compound & space group & system & theory & remark & result \\
\hline
4H-Ag & P63/mmc & (0001) surface, 16.4 Å film & SCC-DFTB (tight binding) & - & near-Fermi-level density of states (DOS, window half-width ≈ 0.2 eV) 0.341 states/eV per atom \\
hexagonal MoTe$_2$ & - & sheet, 3-layer & GLLB-SC & doubtful & reciprocal of the direction-averaged inverse hole effective mass 0.671 m₀ \\